DFT results

Crystal  Space group  Case  Theory  Remark  Result
SiO2 on 4H-SiC(1-100)  -  Si atom (bonded to 4 C at 1.88 to 1.91 Å; 3.7 Å from the defect's centre; 1.9 Å into the 4H-SiC from the interface) at interstitial H (charge -1; 5.5 Å into the 4H-SiC from the interface) in a stack  HSE  one small model of the interface  Si IAO charge (ground state) 1.06 e
diamond(111), with one H on each top C atom  -  band of the bend of CH bonded to three C (mixed with the motion of the slab's own bonds; 8 modes per cell) at the reacting site after the step C-H* + Hf(NMe2)4 → C-Hf(NMe2)3* + HNMe2, 0.9 nm² cell  rev-vdW-DF2  the product may have lower forms  intensity-weighted average harmonic wavenumber 1228 1/cm
wet-etch step in which HCl in water breaks the In-N bond of the InN cluster model InCl<sub>2</sub>(H<sub>2</sub>O)-NHIn(OH)<sub>2</sub>(H<sub>2</sub>O)  -  explicit solvation by 3 extra waters, 1 molar etchant in preassociated form, bond from metal to entering group formed first  ωB97M-V/SMD//B3LYP-D4  this method missed its lab check; the metal has fewer neighbors than in many solids, so may react far more easily than its film; the metal may hold too few waters; ωB97M-V's barriers on metals are below measured ones; forms with a further bridge, which can be much lower, were left out  effective activation Gibbs energy at 25 °C (maximum rise above the lowest preceding minimum, reactants included) 66.8 kJ/mol; per-bond log10 TST rate (rate in s⁻¹) for 1 M preassociated etchant at T = 25 °C 1.1
non-crystalline Hf<sub>2</sub>Si<sub>2</sub>O<sub>5</sub>N<sub>2</sub>  -  reaction Si-O + HCl → Si-Cl + H-O of one molecule with one Si-O bond, a single 1.61 Å bond, picked for its low TS energy, between the attacked Si (bound to 3 O, 1 N) and the leaving O (bound to 2 Si, bond angle 176°)  r2SCAN+rVV10  barely checked against measurements; a learned potential made the glass; probably about 0.2 eV too low, to judge by coupled cluster on molecules; the search is unsure in glasses with a metal; the attacked bond doesn't fully break; a higher saddle may lie on the way  transition-state energy relative to the gas-phase molecule and pristine glass 0.91 eV
cubic Y2O3  Ia-3  Zr on Y's site next to a vacancy of O, in its lowest form at each charge  r²SCAN  not checked against measurements  transition level ε(+1/0) measured from the VBM 4.12 eV; pressure coefficient of the (+1/0) transition level relative to the valence band maximum 16 meV/GPa; ∂(E<sub>CBM</sub> − ε(+1/0))/∂P 12 meV/GPa
Hf<sub>0.5</sub>Zr<sub>0.5</sub>O<sub>2</sub>:Gd (Pca2₁, 12.5% cation-site substitution, 3.12% of O sites vacant for charge balance)  -  (001) film, 0% biaxial strain, one Hf<sub>14</sub>Zr<sub>14</sub>Gd<sub>4</sub>O<sub>62</sub> SQS, lowest-barrier unconstrained switching path found, 32 f.u.  HSE06 on r2SCAN+rVV10 geometries  4f levels left out  calculated band gap (at the transition state) 5.24 eV
C<sub>2</sub>H<sub>4</sub> on Si<sub>0.5</sub>Ge<sub>0.5</sub>(100) with mixed Si–Ge dimers, OH on the Si end and H on the Ge end, on alternate sides of the row  -  molecular adsorbate, areal density 0.82 nm⁻²  r2SCAN+rVV10  one random arrangement of the alloy; at best metastable, as a reacted form is lower in r2SCAN+rVV10  smallest interatomic distance between non-bonded adsorbate C and surface H atoms 2.26 angstrom; largest C-C bond length change upon adsorption 0.004 angstrom; maximum change in C–H bond length upon adsorption 0.001 angstrom
slab of Ge(111) whose top-layer atoms are each capped with one H  -  etch step (*Ge)GeCl3 + HF(g) → *GeH + GeCl3F(g) (HF breaking the last Ge-Ge back bond), 1.25 nm² slab model  rev-vdW-DF2//r2SCAN+rVV10  not checked against measurements  energy of adsorption before reaction (negative = favourable) -0.25 eV; E<sub>rxn</sub> (non-interacting products minus non-interacting reactants) 0.63 eV; energy of reaction from infinitely separated reactants to surface-bound products prior to desorption 0.37 eV; energy required to desorb the volatile reaction product 0.25 eV
alpha-Al<sub>2</sub>O<sub>3</sub>  R-3c, rhombohedral  defect pair of a La substitutional on Al and a vacant O site, overall spin moment 0 μB when the defect charge is +2, 1 μB when it is +1, metastable arrangement when it is +1  DD-r2SCAN  such values missed their lab check  ΔE<sub>rel</sub> at q = +2, initial geometry q = +1 1.54 eV; S (q = +2, from the q = +1 geometry) 26; 1D effective phonon energy ħΩ, charge +2, +2/+1 CCD 52 meV; ΔE<sub>rel</sub> at q = +1, initial geometry q = +2 1.50 eV; S (q = +1, from the q = +2 geometry) 25; 1D effective phonon energy ħΩ, charge +1, +2/+1 CCD 52 meV
lone calcium atom on a free-standing one-layer GaS membrane with one missing S atom in the top face  -  landing site when arriving from above  r2SCAN+rVV10  this method missed its lab check  out-of-plane position relative to the sheet centre plane 3.53 angstrom
amorphous InGaZnO4  -  O atom (neighbours In at 2.11 Å (which has 6 O), In at 2.11 Å (5 O), In at 2.15 Å (6 O); 2.52 Å from the defect) at an O vacancy holding one H (charge -1; as H on metal; the missing O was bonded to 2 In and 2 Zn; nearest metals Zn at 1.8 Å, Zn at 2.0 Å, In at 2.1 Å, In at 2.6 Å and Zn at 3.8 Å)  r²SCAN  such values missed their lab check; a learned potential made the glass; it may ionize in a larger cell; metals trap two of the electrons, and in HSE06 such forms are almost never as stable as charge +1  ¹⁷O C_Q 5.44 MHz; electric field gradient asymmetry parameter 0.15
reaction HI* → H* + I* on Rh(111) precovered with 1.9 (Cp) per nm²  -  lateral cell area: 1.57 nm²  optB88-vdW//rev-vdW-DF2  the same calculation in rev-vdW-DF2 missed its lab check on clean surfaces' barriers; the saddle is mainly another motion than the bond's breaking  activation energy from the adsorbed reactant 0.04 eV; reverse activation barrier from the separately adsorbed products 2.03 eV
hexagonal TiB<sub>2</sub>  P6/mmm, hexagonal  vacancy-mediated Ca diffusion, substitutional on the Ti site, paired with V_Ti  r²SCAN  not checked against measurements; activation energies built on it missed their lab check  activation energy for migration within the (001) plane 5.81 eV; E<sub>m</sub> (3D), upper bound 9.58 eV; highest saddle-point energy for solute jumps, relative to the most stable solute–vacancy pair 3.52 eV
surface reaction C<sub>2</sub>H<sub>6</sub>_ads → C<sub>2</sub>H<sub>5</sub>_ads + H_ads on single-crystal W(110)  -  -  optB88-vdW//rev-vdW-DF2  not checked against measurements  reaction energy with each species adsorbed separately -0.59 eV
initially clean rutile SnO<sub>2</sub>(110) with 3.1 O atoms per nm² each replaced by 2 Br atoms  -  removal of one surface atom as SnBr4(g), A = 1.29 nm² per surface cell  rev-vdW-DF2//r2SCAN+rVV10  not checked against measurements; an upper bound; sensitive to the slab's thickness  energy cost of removal at the easiest site found, with any ligands abstracted from the surface 3.32 eV
Au_Si–H near the interface of HfO<sub>2</sub>/SiO<sub>2</sub> on Si<sub>0.75</sub>Ge<sub>0.25</sub>(001) biaxially strained to Si  -  3.0 Å into the Si<sub>0.75</sub>Ge<sub>0.25</sub> from interface 1, its upper (001) face against SiO<sub>2</sub>  HSE  one site in one model; one charge is only metastable; not checked against measurements  E(+1/0) − E<sub>V</sub>, with E<sub>V</sub> of Si<sub>0.75</sub>Ge<sub>0.25</sub> -0.22 eV; E(-1/-2) − E<sub>V</sub>, with E<sub>V</sub> of Si<sub>0.75</sub>Ge<sub>0.25</sub> 0.96 eV
hexagonal InP  P6<sub>3</sub>mc, hexagonal  hexagonal wurtzite, shear plane (0001), shear direction [2-1-10], cell otherwise free to deform  r²SCAN  -  length of the most stretched In–P bond at 35% shear strain 2.661 angstrom
GaN(0001), with OH on three in four of the top Ga atoms and H2O on the rest  -  recoil ejection of H2O from the surface, kick along the outward normal to the group H2O as a whole, which has 1 O-Ga bond to the surface and whose O lies 0.52 Å below the highest atom, 1.05 nm² cell at 0 K  HSE06 on r2SCAN geometries  not checked against measurements  rigid separation energy of neutral H<sub>2</sub>O from the surface (no atoms relaxed) 2.50 eV
non-crystalline In–Ga–Zn oxide with [In]:[Ga]:[Zn] = 1:2:1  -  O atom (bonded to 1 In, 2 Ga and 1 Zn; 3.28 Å from the defect) at an O vacancy (charge 0; the missing O was bonded to 2 In, 1 Ga and 1 Zn; nearest metals Zn at 1.7 Å, In at 2.1 Å, In at 2.1 Å, Ga at 2.5 Å and In at 3.3 Å)  HSE06 on r2SCAN geometries  such values missed their lab check; a learned potential made the glass  ¹⁷O C_Q -2.31 MHz
non-crystalline In–Ga–Zn oxide with [In]:[Ga]:[Zn] = 1:3:6  -  O atom (bonded to 2 Ga and 1 Zn; 2.90 Å from the defect) at an O vacancy holding one H (charge +1; as H on metal; the missing O was bonded to 2 Ga and 1 Zn; nearest metals Ga at 1.8 Å, Ga at 1.8 Å, Zn at 2.6 Å, Zn at 3.2 Å and Ga at 3.4 Å)  r²SCAN  such values missed their lab check; a learned potential made the glass  ¹⁷O C_Q 5.07 MHz; electric field gradient asymmetry parameter 0.57
diffusion of Pb along the Rh(111)–α-Al<sub>2</sub>O<sub>3</sub>(0001) coincidence boundary, Al<sub>2</sub>O<sub>3</sub> being Al-terminated  -  near-coincidence 3:1 cell, rotated through 30°, Al<sub>2</sub>O<sub>3</sub> layer under -2.2% and -2.2% in-plane strain  RPBE  the same calculation in r2SCAN missed its lab check; an idealized interface; the cell's two interfaces act on each other across the thin layer  Arrhenius activation energy for diffusion along [-101], including any point-defect formation term 2.12 eV; Arrhenius activation energy for diffusion along [1-21], including any point-defect formation term 2.12 eV; activation energy in the easiest direction minus the bulk value -0.88 eV; effective boundary activation energy with segregation, Q<sub>gb</sub> + E<sub>seg</sub>, minus the bulk activation energy (lowest-Q direction) -2.11 eV
cubic NiSi<sub>2</sub>  Fm-3m, cubic  Al substitutional on Ni  optB86b-vdW on r2SCAN geometries  not checked against measurements  heat of solution of aluminum (references: bulk Al and bulk Ni) 2.65 eV
monoclinic ZrO2  P21/c  Al on Zr's site next to Si on Zr's site, charge -1, C1 symmetry, atom: the defect's Si, with 4 O as neighbours  r²SCAN  -  Einstein frequency along the stiffest axis (all other atoms fixed) 665 1/cm; ν̃_E (intermediate-stiffness axis, all other atoms fixed) 631 1/cm; Einstein-oscillator wavenumber ν̃_E for one atom vibrating along its axis of smallest force constant in an otherwise rigid lattice 531 1/cm
a single Mg adatom on bare cubic TaN(100), distorted  -  -  rev-vdW-DF2  a soft, vacancy-free slab, unlike the real crystal  closest N separation at the energetically most favourable adsorption site 2.19 angstrom; vertical distance above the outermost atom of the clean surface, at the minimum-energy site 1.73 angstrom; Bader charge at the most stable site 0.70 e; magnitude of the adatom's Hirshfeld magnetic moment (spin only) at the lowest-energy site 0.00 Bohr magnetons
CH3N(CH3)CH2CH2NCH3 adsorbed on Al-terminated Ni2Al3(10-11)  -  -  optB88-vdW//rev-vdW-DF2  the same calculation in rev-vdW-DF2 missed its lab check  energy of formation from CH<sub>4</sub>(g), NH<sub>3</sub>(g) and H<sub>2</sub>(g) 2.62 eV
AlH(CH3)2 adsorbed on Al-terminated RuAl(100) precovered with 1.9 dmbd per nm²  -  1.61 nm² cell, dmbd: 2,3-dimethylbutadiene  RPBE//rev-vdW-DF2  the same calculation in rev-vdW-DF2 missed its lab check on clean surfaces  ΔE<sub>ads</sub> (negative for stable adsorption) -0.70 eV
Cu(100) with adsorbed BF<sub>3</sub> and no other surface species or termination layer  -  molecular adsorbate, areal density 0.99 nm⁻²  r2SCAN+rVV10  -  smallest interatomic distance between non-bonded adsorbate F and surface Cu atoms 3.02 angstrom; maximum change in B–F bond length upon adsorption 0.005 angstrom
monoclinic HfO2  P21/c  Sr on Hf's site next to a vacancy of O, on the O site with 3 Hf neighbours at a mean 2.08 Å, net spin 0 μB at charge 0 and 1 μB at charge -1  HISS  -  ΔQ (0/-1) 3.59 amu^½ Å; largest atomic displacement between the 0 and -1 charge states 0.34 angstrom
one P atom on free-standing pristine monolayer 1H-WSe2  -  where it lands  HSE06-D3(BJ) on r2SCAN+rVV10 geometries  -  net spin magnetisation 1 Bohr magnetons; calculated Γ-point energy gap E<sub>g</sub> in a supercell with 81 sheet atoms 1.19 eV
NO on CO-precovered Ir(111) (7.8 CO/nm²)  -  lateral cell area: 1.03 nm²  optB88-vdW//rev-vdW-DF2  the same calculation in rev-vdW-DF2 missed its lab check on clean surfaces  ΔE<sub>ads</sub> (negative for stable adsorption) -1.75 eV; coverage-induced change in adsorption energy from the clean surface (positive if weaker) 0.40 eV
Si3Ge (P-4m2) with As on 1.04% of the Si sites (3.8×10²⁰ cm⁻³)  -  ordered alloy, periodic array of neutral dopants, site beside 2 Si and 2 Ge, at the undoped r2SCAN lattice, site symmetry mm2, no spin-orbit coupling  HSE06 on r2SCAN geometries  this method missed its lab check; another form is close in energy, and other methods may prefer it  free-carrier optical mass for light polarised along c (rigid-band host, equal electron concentration) 0.350 m₀; optical effective mass perpendicular to the c axis (undoped host, rigid bands, same electron concentration) 0.470 m₀
gas-phase reaction BH<sub>2</sub>CH<sub>3</sub> + H<sub>2</sub> → BH<sub>3</sub> + CH<sub>4</sub>  -  -  r2SCAN-D4//ωB97X-D3(BJ)  the same calculation in ωB97M-V missed its lab check on activation energies  enthalpy of the singlet transition state relative to the separated reactants at 298 K 55.3 kJ/mol